[LDA] Pca2₁ ZrO2 with 6.25% Ge on the cation sites, (111)-oriented film, ε = 0% (biaxial), one Zr30Ge2O64 special quasirandom structure, monodomain, x1 along the long cell axis, x3 along P referenced to fluorite (remark: not checked against measurements): piezoelectric modulus d33,f of a laterally clamped film along the surface normal = -2.47 pm/V
[harmonic transition-state theory on r2SCAN+rVV10//rev-vdW-DF2] reaction SiIN(CH3)2* → N(CH3)2* + SiI* on Si/Ti-terminated C54-TiSi2(131) (axes a < b < c) (remark: the same calculation in rev-vdW-DF2 missed its lab check on barriers; a bond is so stretched that an adsorbate may be little more than its pieces; the barrier may be far too high, as the path may not begin at the reactant's lowest pose): log10(kf/s⁻¹) at 200 °C = -7.6, log10(kf/s⁻¹) at 300 °C = -3.8, log10(kf/s⁻¹) at 400 °C = -1.1
[r2SCAN] amorphous In-Ga-Zn oxide (In:Ga:Zn = 4:1:1), O atom (bonded to 3 In and 1 Ga at 1.85 to 2.35 Å), defect-free, quenched sample 3 (remark: such values missed their lab check; a learned potential made the glass): ¹⁷O NMR quadrupolar coupling parameter C_Q = 3.60 MHz, quadrupole asymmetry parameter η = 0.31
[rev-vdW-DF2] RuAl(100) slab with one Sc atom substituted at the Ru site 4.3 Å below its Al-terminated surface: vertical position of Sc above the clean surface's outermost atoms = -4.24 angstrom, off-site relaxation distance of scandium = 0.06 angstrom, distance between Sc and the closest Al atom = 2.76 angstrom, distance between Sc and the closest Ru atom = 2.84 angstrom, Sc Bader charge = 1.23 e, largest atomic displacement in the host lattice = 0.21 angstrom
[optB88-vdW//rev-vdW-DF2] reaction Ru(EtCp)(dmpd)* + O* → Ru(EtCp)* + CH3C(CH2)CHC(CH3)CH2O* on Ru(0001), dmpd: 2,4-dimethylpentadienyl (remark: the same calculation in rev-vdW-DF2 missed its lab check; an adsorbed state has a lower form, perhaps behind a barrier; the path may rise further; a lower path, on which other bonds change too, may exist; only an estimate, as no saddle converged): activation energy Ea (reference: reactants adsorbed separately) = 1.34 eV
[r2SCAN + defect scattering theory] nickel monosilicide (Pnma), Sb(Si) (remark: not checked against measurements): Δρ0,avg/c in the dilute limit = 2.40 μΩ cm per at.%, Δρ0,a/c in the dilute limit = 2.46 μΩ cm per at.%, dilute-limit defect resistivity per at.% for current along b = 2.33 μΩ cm per at.%, specific residual resistivity along the c axis (dilute limit) = 2.41 μΩ cm per at.%
[r2SCAN + T-matrix and Boltzmann transport] wurtzite aluminium nitride (P63mc), Fe(i), BTE-RTA, T = 300 K, q = +2, n_def = 1e20 cm⁻³, carrier-phonon scattering not included (remark: this method missed its lab check on dopants that give free carriers; the defect's scattering is probably a little low): 50% accumulation frequency of the lattice thermal conductivity = 3.5 THz, mean free path below which phonons carry 50% of the heat = 420 nm
[LDA on PBEsol geometries] ruthenium monosilicide (Pm-3m), Si randomly substituted for Ru, c = 11.8/100 per lattice site, or 24% relative to Ru sites only (remark: the lattice partly rebuilt itself on relaxing; a cell changed shape, which a film might not allow; not fully relaxed): density of states at the Fermi level = 0.29 states/(eV atom)
[PBEsol] polar o-ZrO2 with 18.8% of the cations replaced by Lu and 4.69% of the O sites left vacant as compensation, cell and ions relaxed to zero stress, single Zr26Lu6O61 SQS cell, single-domain state, 1 along the long axis, 3 along P measured from the fluorite phase (remark: not checked against measurements; the polar phase is strongly distorted): d31 = 4.1 pm/V, d32 = -3.7 pm/V, d15 = 3.5 pm/V, d24 = 10.5 pm/V
[r2SCAN] amorphous multicomponent oxide with In, Ga and Zn cations in a mole ratio of 5:1:3, In atom (bonded to 5 O at 2.06 to 2.53 Å), pristine structure from quench run 2 (remark: such values missed their lab check, which had only other elements; a learned potential made the glass): ¹¹⁵In quadrupolar coupling constant C_Q = 279 MHz, quadrupole asymmetry parameter η = 0.44
[rev-vdW-DF2] CN* adlayer on ε-TaN(10-11) (N termination), 1.12 nm² of surface per periodic cell (remark: not checked against measurements): average formation energy per adsorbate at a coverage of 0.9 nm⁻², relative to gas-phase CH4, NH3 and H2 = 0.84 eV, average formation energy per adsorbate at a coverage of 1.8 nm⁻², relative to gas-phase CH4, NH3 and H2 = 0.89 eV, average formation energy per adsorbate at a coverage of 3.6 nm⁻², relative to gas-phase CH4, NH3 and H2 = 1.04 eV, average formation energy per adsorbate at a coverage of 4.5 nm⁻², relative to gas-phase CH4, NH3 and H2 = 1.36 eV, average formation energy per adsorbate at a coverage of 5.4 nm⁻², relative to gas-phase CH4, NH3 and H2 = 1.56 eV, average formation energy per adsorbate at a coverage of 7.1 nm⁻², relative to gas-phase CH4, NH3 and H2 = 1.95 eV
[PBEsol + dilute-defect thermodynamics] ReAl6 (Cmcm), Re(Al), Wyckoff site with multiplicity 8 and point symmetry m.. (remark: not checked against measurements): E_f^eff (300 °C, stoichiometric) = 1.81 eV, apparent activation energy of defect formation at 300 °C for a 0.2 at.% Al excess = 3.07 eV, apparent activation energy of defect formation at 300 °C for a 0.2 at.% Re excess = 0.00 eV